Relaxed structures from a DFT study of the reaction F* + SiF3* → SiF4 (ligand's removal by a reducing agent's fragment; following SiF4 → SiF3* + F*; the grafted Si is bonded to one Al of the surface) on bare Al(111)

They can include metastable forms and reference structures, such as a clean host or a free molecule. Learned potentials proposed many of the starting structures, and made any amorphous part.

A slab (Al64F4Si), relaxed in r2SCAN+rVV10 with the first 32 atoms held:
69
Lattice="11.281 0 0 -5.6405 9.7696 0 0 0 22.5" pbc="T T F"
Al 0 1.628 6
Al 2.82 1.628 6
Al 5.641 1.628 6
Al 8.461 1.628 6
Al -1.41 4.071 6
Al 1.41 4.071 6
Al 4.23 4.071 6
Al 7.051 4.071 6
Al -2.82 6.513 6
Al 0 6.513 6
Al 2.82 6.513 6
Al 5.641 6.513 6
Al -4.23 8.956 6
Al -1.41 8.956 6
Al 1.41 8.956 6
Al 4.23 8.956 6
Al 1.41 0.814 8.303
Al 4.23 0.814 8.303
Al 7.051 0.814 8.303
Al 9.871 0.814 8.303
Al 0 3.257 8.303
Al 2.82 3.257 8.303
Al 5.64 3.257 8.303
Al 8.461 3.257 8.303
Al -1.41 5.699 8.303
Al 1.41 5.699 8.303
Al 4.23 5.699 8.303
Al 7.051 5.699 8.303
Al -2.82 8.141 8.303
Al 0 8.141 8.303
Al 2.82 8.141 8.303
Al 5.641 8.141 8.303
Al 5.631 0.005 10.566
Al 8.463 0.003 10.571
Al 1.421 2.439 10.572
Al 7.051 2.444 10.572
Al 9.865 2.443 10.573
Al 4.21 2.453 10.628
Al -0.006 4.888 10.568
Al 2.838 4.877 10.572
Al 5.633 4.873 10.588
Al 8.455 4.884 10.575
Al -4.225 7.348 10.608
Al -1.409 7.321 10.567
Al 1.409 7.329 10.571
Al 4.23 7.327 10.567
Al -5.611 9.756 10.603
Al -2.844 9.767 10.629
Al 5.669 1.618 12.85
Al 1.391 4.095 12.828
Al -0.021 1.646 12.852
Al 8.46 1.629 12.884
Al -1.416 4.074 12.877
Al 7.061 4.062 12.879
Al -2.802 6.499 12.865
Al 0.007 6.511 12.878
Al 2.811 6.514 12.869
Al 5.626 6.508 12.869
Al -1.384 8.934 12.859
Al 1.414 8.952 12.872
Al 4.212 8.952 12.862
Al 2.799 1.624 12.973
Al 4.25 4.109 13.038
Al -4.247 8.931 13.244
F -4.182 9.034 14.928
F 4.069 3.78 15.079
Si 3.192 2.341 15.284
F 1.998 2.858 16.191
F 4.159 1.557 16.265

A slab (Al64F4Si), relaxed in r2SCAN+rVV10 with the first 32 atoms held:
69
Lattice="11.281 0 0 -5.6405 9.7696 0 0 0 22.5" pbc="T T F"
Al 0 1.628 6
Al 2.82 1.628 6
Al 5.641 1.628 6
Al 8.461 1.628 6
Al -1.41 4.071 6
Al 1.41 4.071 6
Al 4.23 4.071 6
Al 7.051 4.071 6
Al -2.82 6.513 6
Al 0 6.513 6
Al 2.82 6.513 6
Al 5.641 6.513 6
Al -4.23 8.956 6
Al -1.41 8.956 6
Al 1.41 8.956 6
Al 4.23 8.956 6
Al 1.41 0.814 8.303
Al 4.23 0.814 8.303
Al 7.051 0.814 8.303
Al 9.871 0.814 8.303
Al 0 3.257 8.303
Al 2.82 3.257 8.303
Al 5.64 3.257 8.303
Al 8.461 3.257 8.303
Al -1.41 5.699 8.303
Al 1.41 5.699 8.303
Al 4.23 5.699 8.303
Al 7.051 5.699 8.303
Al -2.82 8.141 8.303
Al 0 8.141 8.303
Al 2.82 8.141 8.303
Al 5.641 8.141 8.303
Al 2.828 0.027 10.597
Al 5.641 0.009 10.582
Al 1.433 2.432 10.593
Al 7.024 2.43 10.59
Al -1.413 2.45 10.571
Al -2.815 4.887 10.56
Al -0.002 4.885 10.573
Al 2.833 4.878 10.574
Al 5.622 4.871 10.57
Al -4.224 7.325 10.569
Al -1.408 7.32 10.575
Al 1.407 7.319 10.578
Al 4.226 7.331 10.572
Al 2.813 9.768 10.574
Al 5.634 9.768 10.559
Al 4.232 2.433 10.735
Al 1.401 4.09 12.847
Al 7.085 4.098 12.81
Al -4.251 8.933 12.848
Al -0.026 1.62 12.85
Al 8.482 1.621 12.87
Al -1.406 4.075 12.878
Al -2.813 6.512 12.878
Al 0.006 6.509 12.886
Al 2.821 6.531 12.882
Al 5.646 6.529 12.864
Al -1.394 8.926 12.855
Al 1.426 8.937 12.893
Al 4.224 8.954 12.876
Al 4.22 4.146 13.028
Al 2.767 1.598 13.123
Al 5.703 1.577 13.062
F 2.883 1.637 14.818
F 4.431 3.86 15.088
Si 5.459 2.546 15.328
F 6.761 3.33 15.835
F 4.921 1.867 16.647

A slab (Al64F4Si), relaxed in r2SCAN+rVV10 with the first 32 atoms held:
69
Lattice="11.281 0 0 -5.6405 9.7696 0 0 0 22.5" pbc="T T F"
Al 0 1.628 6
Al 2.82 1.628 6
Al 5.641 1.628 6
Al 8.461 1.628 6
Al -1.41 4.071 6
Al 1.41 4.071 6
Al 4.23 4.071 6
Al 7.051 4.071 6
Al -2.82 6.513 6
Al 0 6.513 6
Al 2.82 6.513 6
Al 5.641 6.513 6
Al -4.23 8.956 6
Al -1.41 8.956 6
Al 1.41 8.956 6
Al 4.23 8.956 6
Al 1.41 0.814 8.303
Al 4.23 0.814 8.303
Al 7.051 0.814 8.303
Al 9.871 0.814 8.303
Al 0 3.257 8.303
Al 2.82 3.257 8.303
Al 5.64 3.257 8.303
Al 8.461 3.257 8.303
Al -1.41 5.699 8.303
Al 1.41 5.699 8.303
Al 4.23 5.699 8.303
Al 7.051 5.699 8.303
Al -2.82 8.141 8.303
Al 0 8.141 8.303
Al 2.82 8.141 8.303
Al 5.641 8.141 8.303
Al 5.668 4.898 10.538
Al 1.405 2.445 10.645
Al 4.205 2.438 10.593
Al 7.042 2.442 10.582
Al 9.85 2.436 10.558
Al -2.811 4.887 10.574
Al -0.001 4.889 10.579
Al 2.812 4.86 10.591
Al -4.22 7.336 10.573
Al -1.393 7.346 10.628
Al 1.391 7.304 10.589
Al 4.227 7.316 10.581
Al -2.819 9.766 10.583
Al -0.035 9.762 10.607
Al 2.8 9.758 10.578
Al 5.618 9.758 10.558
Al -0.112 1.565 12.811
Al 4.393 4.164 12.779
Al 8.415 1.622 12.895
Al 5.611 1.662 12.893
Al -1.398 4.042 12.885
Al 7.112 4.084 12.884
Al -2.812 6.516 12.854
Al 2.831 6.473 12.888
Al 5.686 6.559 12.884
Al 1.407 8.949 12.853
Al 4.202 8.917 12.89
Al -4.254 8.984 12.883
Al 2.794 1.61 12.971
Al 1.383 4.063 12.96
Al 0.026 6.459 13.031
Al -1.44 9.001 13.063
F 2.223 2.921 14.216
F -0.149 6.768 15.144
Si -0.944 8.234 15.343
F -2.107 7.807 16.338
F 0.097 9.019 16.254

A slab (Al64F4Si), relaxed in r2SCAN+rVV10 with the first 32 atoms held:
69
Lattice="11.281 0 0 -5.6405 9.7696 0 0 0 22.5" pbc="T T F"
Al 0 1.628 6
Al 2.82 1.628 6
Al 5.64 1.628 6
Al 8.461 1.628 6
Al -1.41 4.071 6
Al 1.41 4.071 6
Al 4.23 4.071 6
Al 7.051 4.071 6
Al -2.82 6.513 6
Al 0 6.513 6
Al 2.82 6.513 6
Al 5.64 6.513 6
Al -4.23 8.956 6
Al -1.41 8.956 6
Al 1.41 8.956 6
Al 4.23 8.956 6
Al 1.41 0.814 8.303
Al 4.23 0.814 8.303
Al 7.051 0.814 8.303
Al 9.871 0.814 8.303
Al 0 3.257 8.303
Al 2.82 3.257 8.303
Al 5.64 3.257 8.303
Al 8.461 3.257 8.303
Al -1.41 5.699 8.303
Al 1.41 5.699 8.303
Al 4.23 5.699 8.303
Al 7.051 5.699 8.303
Al -2.82 8.141 8.303
Al 0 8.141 8.303
Al 2.82 8.141 8.303
Al 5.64 8.141 8.303
Al 0.008 0.003 10.569
Al 2.816 0.021 10.601
Al 5.638 0.001 10.563
Al 8.461 0 10.573
Al 4.218 2.432 10.591
Al 7.053 2.446 10.577
Al 9.868 2.443 10.568
Al -2.822 4.889 10.575
Al 0.02 4.869 10.602
Al 2.799 4.868 10.599
Al 5.644 4.888 10.575
Al -4.229 7.325 10.577
Al -1.419 7.324 10.574
Al 1.41 7.331 10.564
Al 4.235 7.326 10.574
Al 1.429 2.464 10.654
Al -0.034 1.611 12.861
Al 5.663 1.62 12.869
Al 8.454 1.622 12.884
Al -1.433 4.066 12.86
Al 4.254 4.078 12.852
Al 7.056 4.068 12.888
Al -2.827 6.509 12.888
Al -0.001 6.528 12.857
Al 2.825 6.534 12.856
Al 5.645 6.514 12.888
Al -4.243 8.932 12.871
Al -1.396 8.935 12.869
Al 1.409 8.963 12.876
Al 4.225 8.952 12.881
Al 2.838 1.606 13.028
Al 1.394 4.101 13.211
F 1.451 4.019 14.896
Si 2.884 1.446 15.49
F 3.609 0.086 15.931
F 1.464 1.367 16.197
F 3.716 2.581 16.226

A slab (Al64F4Si), relaxed in r2SCAN+rVV10 with the first 32 atoms held:
69
Lattice="11.281 0 0 -5.6405 9.7696 0 0 0 22.5" pbc="T T F"
Al 0 1.628 6
Al 2.82 1.628 6
Al 5.64 1.628 6
Al 8.461 1.628 6
Al -1.41 4.071 6
Al 1.41 4.071 6
Al 4.23 4.071 6
Al 7.051 4.071 6
Al -2.82 6.513 6
Al 0 6.513 6
Al 2.82 6.513 6
Al 5.64 6.513 6
Al -4.23 8.956 6
Al -1.41 8.956 6
Al 1.41 8.956 6
Al 4.23 8.956 6
Al 1.41 0.814 8.303
Al 4.23 0.814 8.303
Al 7.051 0.814 8.303
Al 9.871 0.814 8.303
Al 0 3.257 8.303
Al 2.82 3.257 8.303
Al 5.64 3.257 8.303
Al 8.461 3.257 8.303
Al -1.41 5.699 8.303
Al 1.41 5.699 8.303
Al 4.23 5.699 8.303
Al 7.051 5.699 8.303
Al -2.82 8.141 8.303
Al 0 8.141 8.303
Al 2.82 8.141 8.303
Al 5.64 8.141 8.303
Al 0.01 0.004 10.566
Al 2.84 0.014 10.631
Al 8.463 0.001 10.572
Al 4.219 2.435 10.577
Al 7.056 2.445 10.569
Al 9.865 2.445 10.568
Al 1.419 2.464 10.625
Al -2.818 4.89 10.575
Al 0.017 4.869 10.606
Al 2.794 4.866 10.602
Al 5.645 4.889 10.573
Al -4.229 7.326 10.571
Al -1.416 7.339 10.586
Al 1.411 7.327 10.569
Al 4.232 7.323 10.572
Al -0.014 9.759 10.571
Al 5.67 1.632 12.83
Al -4.256 8.931 12.85
Al -0.03 1.619 12.854
Al 8.459 1.624 12.88
Al -1.428 4.064 12.861
Al 4.244 4.077 12.852
Al 7.054 4.073 12.881
Al -2.835 6.506 12.878
Al 0.002 6.522 12.865
Al 2.822 6.524 12.86
Al 5.639 6.509 12.883
Al 1.416 8.959 12.869
Al 4.224 8.952 12.876
Al 2.819 1.646 12.983
Al -1.385 8.915 13.035
Al 1.397 4.091 13.276
F 1.427 3.999 14.961
F -1.574 9.227 15.075
Si 3.256 0.933 15.29
F 4.301 1.706 16.199
F 2.097 0.478 16.271
